First-principles data

Task: estimate the transition-state theory on RPBE-D3(0) on r²SCAN+rVV10 geometries result for a lone S atom on free-standing monolayer h-BN with one B vacancy whose 3 bordering atoms are exchanged for O (remark: not checked against measurements; bonds of the sheet break open; the atom probably desorbs more easily than it passes; rough, by a factor of ten or more; no tunnelling).
Answer: decimal logarithm of the 25 °C crossing rate in s⁻¹ over the through-sheet barrier from the as-landed state -26.3 and decimal logarithm of the 400 °C crossing rate in s⁻¹ over the through-sheet barrier from the as-landed state -5.0

Task: estimate the transition-state theory on r²SCAN+rVV10 result for the system of one He atom and an unsupported 1H-MoSe₂ monolayer with one vacant Se site in its upper face (remark: not checked against measurements; rough, by a factor of ten or more; no tunnelling).
Answer: base-10 logarithm of the membrane-crossing rate per opening in s⁻¹ from the gas phase at 1 bar and 25 °C -71.7, log10 of the pre-exponential factor in s⁻¹ for permeation per pore from the gas at 1 bar and 25 °C 5.8, base-10 logarithm of the membrane-crossing rate per opening in s⁻¹ from the gas phase at 1 bar and 400 °C -28.0 and log10 of the pre-exponential factor in s⁻¹ for permeation per pore from the gas at 1 bar and 400 °C 6.3

Task: estimate the transition-state theory on r²SCAN+rVV10 result for single F atom on free-standing graphene, divacancy with 4 rim C → N substitutions (remark: not checked against measurements; the atom probably desorbs more easily than it passes; rough, by a factor of ten or more; no tunnelling).
Answer: decimal logarithm of the 25 °C crossing rate in s⁻¹ over the through-sheet barrier from the as-landed state -22.5, lg A for crossing the sheet from the landing state, 25 °C, A in s⁻¹ 12.3, decimal logarithm of the 400 °C crossing rate in s⁻¹ over the through-sheet barrier from the as-landed state -3.0 and lg A for crossing the sheet from the landing state, 400 °C, A in s⁻¹ 12.4

Task: estimate the transition-state theory on rev-vdW-DF2 on r²SCAN+rVV10 geometries result for one Ar atom on free-standing graphene with a trivacancy (remark: not checked against measurements; assumes that the spin changes freely; rough, by a factor of ten or more; no tunnelling).
Answer: base-10 logarithm of the membrane-crossing rate per opening in s⁻¹ from the gas phase at 1 bar and 25 °C -73.0 and base-10 logarithm of the membrane-crossing rate per opening in s⁻¹ from the gas phase at 1 bar and 400 °C -29.2

Q: What does transition-state theory on RPBE-D3(0) on r²SCAN+rVV10 geometries give for one H atom on free-standing monolayer H-phase WS₂ with the closest cross-face pair of S vacancies (remark: not checked against measurements; only between two bound sites, not for getting free; leaving the opening costs more; rough, by a factor of ten or more; no tunnelling)?
A: The decimal logarithm of the 25 °C crossing rate in s⁻¹ over the through-sheet barrier from the as-landed state is 2.1 and the decimal logarithm of the 400 °C crossing rate in s⁻¹ over the through-sheet barrier from the as-landed state is 8.3.

Q: What does transition-state theory on HSE06-D3(BJ) on r²SCAN+rVV10 geometries give for one HF molecule on free-standing graphene with a four-atom hole (one C and its three neighbours) (remark: not checked against measurements; assumes that the spin changes freely; rough, by a factor of ten or more; no tunnelling)?
A: The base-10 logarithm of the membrane-crossing rate per opening in s⁻¹ from the gas phase at 1 bar and 25 °C is -30.1 and the base-10 logarithm of the membrane-crossing rate per opening in s⁻¹ from the gas phase at 1 bar and 400 °C is -10.6.

Task: estimate the transition-state theory on HSE06-D3(BJ) on r²SCAN+rVV10 geometries result for atomic selenium (one atom) on free-standing pristine ML 1H-WS₂ (remark: not checked against measurements; bonds of the sheet break open; new bonds form within the sheet; the atom probably desorbs more easily than it passes; rough, by a factor of ten or more; no tunnelling).
Answer: decimal logarithm of the 25 °C crossing rate in s⁻¹ over the through-sheet barrier from the as-landed state -111.5 and decimal logarithm of the 400 °C crossing rate in s⁻¹ over the through-sheet barrier from the as-landed state -42.9